Relaxed structures from a DFT study of an ordered monolayer of C6H6O (R-OH → RO* + ½ H2, R = phenyl) on bare Ni(111)

They can include metastable forms, forms that only their symmetry keeps from distorting, and reference structures, such as a clean host or a free molecule. Many lattices were held, and may come from another functional. Learned potentials proposed many of the starting structures, and made any amorphous part.

A slab (12 C, 10 H, 32 Ni and 2 O atoms, net moment 20.7 μB), relaxed in rev-vdW-DF2 with the first 16 atoms held:
56
Lattice="-1.2251 6.366 0 -6.1257 -2.122 0 0 0 30" pbc="T T F"
Ni -6.126 -0.707 1
Ni -3.675 -0.707 1
Ni -4.901 1.415 1
Ni -2.45 1.415 1
Ni -6.126 3.537 1
Ni -3.675 3.537 1
Ni -1.225 3.537 1
Ni -2.45 5.659 1
Ni -4.901 -1.415 3.001
Ni -6.126 0.707 3.001
Ni -3.675 0.707 3.001
Ni -1.225 0.707 3.001
Ni -4.901 2.829 3.001
Ni -2.45 2.829 3.001
Ni -3.675 4.951 3.001
Ni -1.225 4.951 3.001
Ni -2.445 -0.003 5.001
Ni -6.121 2.12 5.001
Ni -3.664 2.113 5.041
Ni -1.222 2.118 4.998
Ni -7.339 4.236 5.043
Ni -4.898 4.241 4.998
Ni -4.92 0.011 5.063
Ni -2.47 4.254 5.06
Ni -3.682 -0.705 6.968
Ni -2.455 1.418 7.019
Ni -6.129 3.539 7.022
Ni -1.231 3.539 6.967
Ni -6.095 -0.69 7.073
Ni -4.902 1.367 7.08
Ni -3.643 3.559 7.066
Ni -2.448 5.614 7.083
O -1.249 0.709 8.409
O -4.898 2.825 8.403
H -2.079 2.846 9.658
H -4.801 5.095 9.707
C -1.326 0.832 9.78
C -4.992 2.947 9.772
H -5.2 0.823 10.067
H -1.806 5.205 10.131
C -1.79 2.03 10.331
C -4.921 4.217 10.354
C -0.947 -0.239 10.593
C -5.151 1.802 10.555
C -1.88 2.153 11.714
C -5.007 4.336 11.739
C -5.236 1.936 11.941
C -1.045 -0.101 11.977
H -2.257 3.083 12.144
H -3.727 -1.038 12.193
C -1.511 1.089 12.542
C -5.163 3.198 12.536
H -5.361 1.041 12.554
H -1.974 5.432 12.617
H -1.591 1.186 13.628
H -5.23 3.296 13.623

A slab (12 C, 10 H, 32 Ni and 2 O atoms, net moment 20.8 μB), relaxed in rev-vdW-DF2 with the first 16 atoms held:
56
Lattice="-7.3508 4.244 0 -2.4503 -4.244 0 0 0 30" pbc="T T F"
Ni -2.45 -2.829 1
Ni -6.126 -0.707 1
Ni -3.675 -0.707 1
Ni -1.225 -0.707 1
Ni -7.351 1.415 1
Ni -4.901 1.415 1
Ni -2.45 1.415 1
Ni -6.126 3.537 1
Ni -4.901 -1.415 3.001
Ni -2.45 -1.415 3.001
Ni -8.576 0.707 3.001
Ni -6.126 0.707 3.001
Ni -3.675 0.707 3.001
Ni -1.225 0.707 3.001
Ni -7.351 2.829 3.001
Ni -4.901 2.829 3.001
Ni -4.896 -0.002 5.002
Ni -2.438 -0.008 5.043
Ni -8.571 2.12 5.002
Ni -6.114 2.114 5.043
Ni -3.673 2.119 4.998
Ni -7.349 4.241 4.998
Ni -3.695 -2.108 5.063
Ni -7.371 0.012 5.062
Ni -2.454 -2.83 6.967
Ni -6.13 -0.708 6.967
Ni -1.227 -0.706 7.026
Ni -4.903 1.416 7.026
Ni -4.869 -2.813 7.07
Ni -3.673 -0.757 7.087
Ni -8.544 -0.69 7.071
Ni -7.349 1.366 7.087
O -3.681 0.702 8.413
O -7.354 2.826 8.415
H -2.734 -3.393 9.682
H -6.417 -1.273 9.684
C -3.687 0.838 9.786
C -7.359 2.962 9.787
H -3.413 -1.269 10.119
H -7.087 0.855 10.122
C -0.167 -0.011 10.349
C -3.846 2.108 10.35
C -3.531 -0.291 10.592
C -7.206 1.833 10.594
C -2.619 -4.118 11.734
C -6.299 -2 11.735
C -3.539 -0.14 11.978
C -7.212 1.986 11.98
H -2.739 -3.127 12.175
H -6.419 -1.009 12.177
H -3.419 -1.019 12.615
H -7.093 1.107 12.618
C -3.694 1.123 12.555
C -7.367 3.249 12.555
H -3.697 1.232 13.642
H -7.37 3.361 13.642

A slab (12 C, 10 H, 32 Ni and 2 O atoms, net moment 20.6 μB), relaxed in rev-vdW-DF2 with the first 16 atoms held:
56
Lattice="-9.8011 0 0 0 -4.244 0 0 0 30" pbc="T T F"
Ni -7.351 -2.829 1
Ni -4.901 -2.829 1
Ni -2.45 -2.829 1
Ni 0 -2.829 1
Ni -8.576 -0.707 1
Ni -6.126 -0.707 1
Ni -3.675 -0.707 1
Ni -1.225 -0.707 1
Ni -8.576 -3.537 3.001
Ni -6.126 -3.537 3.001
Ni -3.675 -3.537 3.001
Ni -1.225 -3.537 3.001
Ni -7.351 -1.415 3.001
Ni -4.901 -1.415 3.001
Ni -2.45 -1.415 3.001
Ni 0 -1.415 3.001
Ni -9.794 -4.241 5.001
Ni -4.901 -4.231 5.039
Ni -8.573 -2.108 5.039
Ni -6.141 -2.129 5.042
Ni -3.679 -2.118 5.001
Ni -1.21 -2.131 5.015
Ni -7.334 -0.007 5.043
Ni -2.463 -0.009 5.015
Ni -4.881 -2.84 7.037
Ni -2.426 -2.842 6.975
Ni -0.054 -2.808 7.045
Ni -8.592 -0.716 7.041
Ni -3.612 -0.685 7.05
Ni -1.241 -0.719 6.975
Ni -7.347 -2.821 7.063
Ni -6.127 -0.7 7.064
O -8.698 -3.553 8.434
O -4.786 -1.431 8.424
H -0.887 -2.39 9.725
C -8.956 -3.68 9.783
C -4.587 -1.561 9.782
H -2.851 -0.274 9.8
H -6.263 -2.895 10.001
H -7.293 -0.772 10.079
C -0.241 -3.011 10.356
C -3.527 -0.893 10.402
C -5.464 -2.36 10.521
C -8.114 -0.236 10.56
C -0.459 -3.13 11.728
C -3.373 -1.009 11.783
C -5.3 -2.463 11.901
C -8.34 -0.34 11.931
H -1.299 -2.594 12.176
H -2.555 -0.473 12.269
C -9.411 -3.907 12.521
H -5.986 -3.095 12.471
C -4.258 -1.784 12.538
H -7.683 -0.975 12.531
H -9.587 -3.989 13.597
H -4.131 -1.864 13.62

A slab (12 C, 10 H, 32 Ni and 2 O atoms, net moment 20.6 μB), relaxed in rev-vdW-DF2 with the first 16 atoms held:
56
Lattice="-7.3508 4.244 0 -2.4503 -4.244 0 0 0 30" pbc="T T F"
Ni -2.45 -2.829 1
Ni -6.126 -0.707 1
Ni -3.675 -0.707 1
Ni -1.225 -0.707 1
Ni -7.351 1.415 1
Ni -4.901 1.415 1
Ni -2.45 1.415 1
Ni -6.126 3.537 1
Ni -4.901 -1.415 3.001
Ni -2.45 -1.415 3.001
Ni -8.576 0.707 3.001
Ni -6.126 0.707 3.001
Ni -3.675 0.707 3.001
Ni -1.225 0.707 3.001
Ni -7.351 2.829 3.001
Ni -4.901 2.829 3.001
Ni -6.121 -2.115 5.033
Ni -9.791 0 4.999
Ni -7.337 -0.004 5.043
Ni -4.909 0.001 5.021
Ni -2.462 0.006 5
Ni -8.575 2.113 4.995
Ni -3.675 -2.136 5.059
Ni -6.131 2.134 5.076
Ni -1.238 -0.704 6.929
Ni -3.676 -0.714 7.002
Ni -4.892 1.42 7.016
Ni -2.478 -2.813 7.052
Ni -6.099 -0.701 7.119
Ni -2.48 1.376 7.102
Ni -7.32 1.457 7.063
Ni -6.13 3.524 7.086
O -8.551 0.787 8.427
H -4.423 -2.787 8.713
O -6.099 -0.71 9.019
C -3.029 1.218 9.137
H -2.599 -0.895 9.473
C -6.102 -1.846 9.677
C -8.609 0.952 9.795
C -3.1 -0.003 9.869
H -0.735 0.021 9.925
H -6.65 1.839 9.935
C -2.4 -3.712 10.478
C -7.549 1.546 10.483
C -4.228 2.324 10.971
C -3.726 -0.06 11.099
H -7.102 -1.007 11.397
H -3.773 -1.003 11.646
C -4.257 1.12 11.657
C -2.507 -3.506 11.852
C -7.658 1.729 11.862
H -0.964 0.412 12.368
H -6.836 2.202 12.401
C -8.81 1.34 12.552
H -4.71 1.081 12.652
H -8.887 1.503 13.629

A slab (12 C, 10 H, 40 Ni and 2 O atoms, net moment 24.5 μB), relaxed in rev-vdW-DF2 with the first 20 atoms held:
64
Lattice="-7.3508 -4.244 0 1.2251 -6.366 0 0 0 30" pbc="T T F"
Ni -6.126 -9.195 1
Ni -4.901 -7.073 1
Ni -2.45 -7.073 1
Ni -6.126 -4.951 1
Ni -3.675 -4.951 1
Ni -1.225 -4.951 1
Ni -4.901 -2.829 1
Ni -2.45 -2.829 1
Ni 0 -2.829 1
Ni -1.225 -0.707 1
Ni -6.126 -7.781 3.001
Ni -3.675 -7.781 3.001
Ni -4.901 -5.659 3.001
Ni -2.45 -5.659 3.001
Ni 0 -5.659 3.001
Ni -6.126 -3.537 3.001
Ni -3.675 -3.537 3.001
Ni -1.225 -3.537 3.001
Ni -2.45 -1.415 3.001
Ni 0 -1.415 3.001
Ni -4.908 -8.507 5.028
Ni -2.452 -8.486 4.992
Ni -6.127 -6.371 5.017
Ni -3.683 -6.383 5.024
Ni -1.241 -6.346 5.033
Ni -4.91 -4.251 5.032
Ni -7.341 -4.248 5.02
Ni -2.434 -4.243 5.027
Ni 0.009 -4.247 5.03
Ni -1.231 -2.12 4.999
Ni -0.015 -7.04 6.939
Ni -4.92 -7.107 7.043
Ni -3.657 -4.985 6.96
Ni -4.881 -2.857 7.01
Ni -2.46 -2.824 7.013
Ni -0.047 -2.779 7.018
Ni -6.104 -9.237 7.103
Ni -2.447 -7.04 7.07
Ni -6.097 -4.955 7.103
Ni -1.213 -4.912 7.158
O -2.48 -8.482 8.472
C -5.391 -7.495 9.005
C -6.515 -6.581 8.963
O -6.287 -5.282 9.027
C -0.519 -2.852 8.997
C -5.659 -8.907 9.07
C 0.35 -5.173 9.053
C -0.778 -4.276 9.075
H -1.287 -2.157 9.348
H -4.88 -9.575 9.435
H 0.219 -6.205 9.385
H -4.47 -7.107 9.458
H -1.703 -4.589 9.571
H -4.112 -4.379 9.746
C -3.641 -2.272 9.828
H -2.008 -6.553 10.174
C -3.85 -3.537 10.397
C -2.144 -7.531 10.643
C -3.764 -3.686 11.78
C -2.058 -7.696 12.026
H -3.937 -4.672 12.221
C -3.476 -2.59 12.6
H -1.84 -6.832 12.657
H -3.415 -2.715 13.682

A slab (12 C, 10 H, 40 Ni and 2 O atoms, net moment 24.4 μB), relaxed in rev-vdW-DF2 with the first 20 atoms held:
64
Lattice="-7.3508 -4.244 0 1.2251 -6.366 0 0 0 30" pbc="T T F"
Ni -6.126 -9.195 1
Ni -4.901 -7.073 1
Ni -2.45 -7.073 1
Ni -6.126 -4.951 1
Ni -3.675 -4.951 1
Ni -1.225 -4.951 1
Ni -4.901 -2.829 1
Ni -2.45 -2.829 1
Ni 0 -2.829 1
Ni -1.225 -0.707 1
Ni -6.126 -7.781 3.001
Ni -3.675 -7.781 3.001
Ni -4.901 -5.659 3.001
Ni -2.45 -5.659 3.001
Ni 0 -5.659 3.001
Ni -6.126 -3.537 3.001
Ni -3.675 -3.537 3.001
Ni -1.225 -3.537 3.001
Ni -2.45 -1.415 3.001
Ni 0 -1.415 3.001
Ni -4.914 -8.497 5.002
Ni -2.449 -8.481 5.002
Ni -6.125 -6.372 5.023
Ni -3.671 -6.38 5.035
Ni -1.232 -6.343 5.027
Ni -7.34 -4.254 5.027
Ni -4.903 -4.259 5.011
Ni -2.432 -4.23 5.049
Ni 0.012 -4.248 5.03
Ni -1.231 -2.121 5.008
Ni -0.004 -7.048 6.944
Ni -4.908 -2.856 6.941
Ni -4.897 -7.117 7.043
Ni -3.656 -4.963 6.973
Ni -0.04 -2.793 7.026
Ni -6.095 -9.253 7.098
Ni -2.468 -7.039 7.078
Ni -6.082 -4.971 7.106
Ni -1.207 -4.896 7.145
Ni -2.506 -2.823 7.063
O -1.811 -8.068 8.617
C -5.456 -8.931 9.047
C -5.176 -7.518 9.012
C -6.292 -6.597 8.983
O -6.071 -5.299 9.047
C -0.294 -2.864 9.027
C 0.55 -5.192 9.05
C -0.568 -4.283 9.069
H -4.671 -9.608 9.381
H 0.405 -6.225 9.376
H -1.05 -2.167 9.385
H -4.248 -7.15 9.464
H -1.505 -4.602 9.54
H -3.689 -4.113 9.488
C -3.371 -2.016 9.897
C -3.666 -3.339 10.266
H -1.94 -6.344 10.586
C -2.168 -7.372 10.876
C -3.986 -3.643 11.588
H -4.237 -4.674 11.851
C -2.489 -7.688 12.195
C -4.01 -2.639 12.561
H -2.505 -6.894 12.946
H -4.264 -2.879 13.594

A slab (12 C, 10 H, 40 Ni and 2 O atoms, net moment 24.6 μB), relaxed in rev-vdW-DF2 with the first 20 atoms held:
64
Lattice="-7.3508 -4.244 0 1.2251 -6.366 0 0 0 30" pbc="T T F"
Ni -6.126 -9.195 1
Ni -4.901 -7.073 1
Ni -2.45 -7.073 1
Ni -6.126 -4.951 1
Ni -3.675 -4.951 1
Ni -1.225 -4.951 1
Ni -4.901 -2.829 1
Ni -2.45 -2.829 1
Ni 0 -2.829 1
Ni -1.225 -0.707 1
Ni -6.126 -7.781 3.001
Ni -3.675 -7.781 3.001
Ni -4.901 -5.659 3.001
Ni -2.45 -5.659 3.001
Ni 0 -5.659 3.001
Ni -6.126 -3.537 3.001
Ni -3.675 -3.537 3.001
Ni -1.225 -3.537 3.001
Ni -2.45 -1.415 3.001
Ni 0 -1.415 3.001
Ni -4.909 -8.493 5.017
Ni -6.103 -6.358 4.996
Ni -3.669 -6.372 5.007
Ni 1.222 -6.357 5.026
Ni -0.02 -4.258 4.997
Ni -2.444 -4.247 5.024
Ni -3.665 -2.134 5.029
Ni -1.225 -2.118 4.998
Ni -1.234 -6.377 5.082
Ni -4.921 -4.235 5.058
Ni 0.042 -2.83 6.926
Ni -4.897 -7.042 6.998
Ni 0.012 -7.041 7.034
Ni -3.697 -4.951 6.973
Ni -4.891 -2.858 7.043
Ni -6.168 -9.16 7.077
Ni -2.444 -7.093 7.071
Ni -6.135 -4.906 7.107
Ni -2.395 -2.843 7.077
Ni -1.287 -4.991 7.153
O -3.468 -8.014 8.557
O -0.021 -0.977 8.742
C -0.257 -2.302 8.836
C -6.493 -7.455 8.886
C 0.648 -4.626 9.048
C -1.622 -2.782 8.98
C -0.712 -5.116 9.114
C -1.817 -4.208 9.086
H -5.529 -7.015 9.172
H -2.791 -4.549 9.444
H -5.922 -9.474 9.516
H -0.868 -6.123 9.505
H -2.341 -2.112 9.464
H -5.029 -4.031 9.614
C -3.437 -8.289 9.888
C -4.851 -3.238 10.351
H -3.122 -6.229 10.459
C -3.248 -7.252 10.818
C -4.829 -3.508 11.718
H -4.981 -4.534 12.062
C -3.226 -7.536 12.184
C -3.398 -8.845 12.643
H -3.069 -6.722 12.895
H -4.604 -2.694 13.712

A slab (12 C, 10 H, 40 Ni and 2 O atoms, net moment 24.4 μB), relaxed in rev-vdW-DF2 with the first 20 atoms held:
64
Lattice="-7.3508 -4.244 0 1.2251 -6.366 0 0 0 30" pbc="T T F"
Ni -6.126 -9.195 1
Ni -4.901 -7.073 1
Ni -2.45 -7.073 1
Ni -6.126 -4.951 1
Ni -3.675 -4.951 1
Ni -1.225 -4.951 1
Ni -4.901 -2.829 1
Ni -2.45 -2.829 1
Ni 0 -2.829 1
Ni -1.225 -0.707 1
Ni -6.126 -7.781 3.001
Ni -3.675 -7.781 3.001
Ni -4.901 -5.659 3.001
Ni -2.45 -5.659 3.001
Ni 0 -5.659 3.001
Ni -6.126 -3.537 3.001
Ni -3.675 -3.537 3.001
Ni -1.225 -3.537 3.001
Ni -2.45 -1.415 3.001
Ni 0 -1.415 3.001
Ni -4.89 -8.494 5.033
Ni -2.448 -8.483 4.994
Ni -6.132 -6.391 5.018
Ni -1.217 -6.358 5.032
Ni -4.902 -4.248 4.995
Ni -2.449 -4.248 5.02
Ni 0.011 -4.24 5.024
Ni -0.011 -0.012 5.004
Ni -3.7 -6.356 5.06
Ni -1.233 -2.126 5.066
Ni -6.114 -4.99 6.932
Ni -6.085 -9.25 7.025
Ni -3.681 -9.187 7.008
Ni -2.469 -7.049 6.969
Ni -2.463 -2.795 7.025
Ni -0.028 -7.066 7.119
Ni -3.686 -5.004 7.076
Ni -1.211 -4.917 7.052
Ni -0.025 -2.785 7.119
Ni -4.925 -7.113 7.164
O -3.677 -3.545 8.454
C -5.64 -9.178 9.007
C 0.356 -5.452 8.979
C -0.768 -4.54 9.022
C -5.382 -7.754 9.085
C -6.511 -6.859 9.07
O 0.132 -6.751 9.052
C -0.501 -3.127 9.082
H -4.871 -9.872 9.358
H -6.379 -5.827 9.402
H -1.279 -2.458 9.446
H -1.685 -4.928 9.48
H -4.455 -7.44 9.576
H -2.05 -7.647 9.736
C -3.736 -3.39 9.812
H -4.13 -5.478 10.159
C -3.533 -2.125 10.385
C -3.998 -4.5 10.628
C -2.388 -8.344 11.769
C -4.081 -4.336 12.012
H -2.219 -7.358 12.211
H -4.294 -5.203 12.642
C -3.895 -3.077 12.588
H -3.959 -2.953 13.67

A slab (6 C, 5 H, 24 Ni and 1 O atoms, net moment 15 μB), relaxed in rev-vdW-DF2 with the first 12 atoms held:
36
Lattice="-1.2251 6.366 0 -4.9006 0 0 0 0 30" pbc="T T F"
Ni -4.901 1.415 1
Ni -2.45 1.415 1
Ni -3.675 3.537 1
Ni -1.225 3.537 1
Ni -4.901 5.659 1
Ni -2.45 5.659 1
Ni -3.675 0.707 3.001
Ni -1.225 0.707 3.001
Ni -4.901 2.829 3.001
Ni -2.45 2.829 3.001
Ni -3.675 4.951 3.001
Ni -1.225 4.951 3.001
Ni -1.224 2.106 5.007
Ni -4.897 4.233 4.995
Ni -2.458 4.251 5.021
Ni -6.109 6.358 5.032
Ni -3.669 6.36 5.001
Ni -3.676 2.125 5.082
Ni -1.257 3.5 6.944
Ni -2.463 1.4 7.039
Ni -4.921 5.609 7.006
Ni -4.905 1.401 7.081
Ni -3.705 3.515 7.101
Ni -2.405 5.666 7.058
O -4.126 4.778 8.632
C -1.643 0.499 8.848
H -2.626 1.076 8.774
C -3.018 5.435 9.079
C -0.574 1.184 9.532
H -0.537 2.277 9.48
C -2.127 4.777 9.963
H -2.287 3.71 10.143
C -4.63 0.497 10.397
C -1.123 5.483 10.611
H -3.85 1.04 10.938
H -5.359 4.959 11.301

A slab (6 C, 5 H, 24 Ni and 1 O atoms, net moment 15.1 μB), relaxed in rev-vdW-DF2 with the first 12 atoms held:
36
Lattice="-1.2251 6.366 0 -4.9006 0 0 0 0 30" pbc="T T F"
Ni -4.901 1.415 1
Ni -2.45 1.415 1
Ni -3.675 3.537 1
Ni -1.225 3.537 1
Ni -4.901 5.659 1
Ni -2.45 5.659 1
Ni -3.675 0.707 3.001
Ni -1.225 0.707 3.001
Ni -4.901 2.829 3.001
Ni -2.45 2.829 3.001
Ni -3.675 4.951 3.001
Ni -1.225 4.951 3.001
Ni -4.901 0.006 5.049
Ni -3.688 2.112 5.004
Ni -1.227 2.114 5.01
Ni -4.906 4.244 5.014
Ni -2.447 4.226 5.034
Ni -3.692 6.341 5.024
Ni -2.456 1.398 6.955
Ni -3.66 3.527 7.01
Ni -2.471 5.667 6.996
Ni -4.939 1.411 7.118
Ni -1.229 3.524 7.055
Ni -4.914 5.674 7.121
C -4.715 3.074 8.783
H -3.638 3.469 8.758
O -5.43 5.357 8.964
H -3.977 1.06 9.23
C -4.849 1.721 9.256
C -5.647 4.084 9.258
C -1.029 1.37 10.084
C -1.765 3.692 10.161
H -1.116 0.338 10.428
C -1.903 2.357 10.549
H -2.427 4.464 10.562
H -2.701 2.086 11.246

A slab (6 C, 5 H, 24 Ni and 1 O atoms, net moment 15.1 μB), relaxed in rev-vdW-DF2 with the first 12 atoms held:
36
Lattice="-1.2251 6.366 0 -4.9006 0 0 0 0 30" pbc="T T F"
Ni -4.901 1.415 1
Ni -2.45 1.415 1
Ni -3.675 3.537 1
Ni -1.225 3.537 1
Ni -4.901 5.659 1
Ni -2.45 5.659 1
Ni -3.675 0.707 3.001
Ni -1.225 0.707 3.001
Ni -4.901 2.829 3.001
Ni -2.45 2.829 3.001
Ni -3.675 4.951 3.001
Ni -1.225 4.951 3.001
Ni -3.679 2.105 5.03
Ni -1.224 2.121 5.007
Ni -4.899 4.24 4.995
Ni -2.444 4.244 5.041
Ni -3.665 6.362 5.023
Ni -1.235 6.364 5.028
Ni -2.455 1.417 7.023
Ni -3.675 3.528 6.993
Ni -1.177 3.543 7.04
Ni -4.89 5.652 6.96
Ni -4.918 1.395 7.072
Ni -2.465 5.614 7.12
H -2.382 1.597 8.789
C -1.251 1.741 8.816
H -1.47 3.926 9.097
O -2.268 5.741 9.054
C -0.792 3.055 9.185
C -0.564 0.573 9.337
C -4.544 3.199 9.983
C -4.378 0.771 10.225
H -4.177 4.197 10.232
C -3.938 2.06 10.534
H -5.126 6.258 10.664
H -3.096 2.183 11.221

A slab (6 C, 5 H, 24 Ni and 1 O atoms, net moment 15 μB), relaxed in rev-vdW-DF2 with the first 12 atoms held:
36
Lattice="-1.2251 6.366 0 -4.9006 0 0 0 0 30" pbc="T T F"
Ni -4.901 1.415 1
Ni -2.45 1.415 1
Ni -3.675 3.537 1
Ni -1.225 3.537 1
Ni -4.901 5.659 1
Ni -2.45 5.659 1
Ni -3.675 0.707 3.001
Ni -1.225 0.707 3.001
Ni -4.901 2.829 3.001
Ni -2.45 2.829 3.001
Ni -3.675 4.951 3.001
Ni -1.225 4.951 3.001
Ni -4.893 0.003 4.999
Ni -3.674 2.102 5
Ni -4.906 4.233 4.999
Ni -2.437 4.237 4.998
Ni -3.671 6.353 5.038
Ni -1.233 2.114 5.109
Ni -3.655 3.542 6.923
Ni -4.869 5.604 7.028
Ni -2.427 5.668 6.994
Ni -2.474 1.425 7.11
Ni -4.905 1.455 7.069
Ni -1.205 3.53 7.141
O -3.832 1.122 8.714
C -1.265 5.304 8.747
H -2.285 5.826 8.734
C -5.077 6.2 9.143
H -2.215 3.39 9.251
C -1.276 3.959 9.289
C -4.171 5.767 10.133
C -5.176 3.547 10.183
H -2.219 0.125 10.514
H -5.191 2.529 10.577
C -4.214 4.46 10.625
H -3.489 4.155 11.384
